{"formula": "Ni4PdCu5La2", "sg": "Cmmm", "xc": "PBEsol", "formation energy [eV per atom]": -0.28}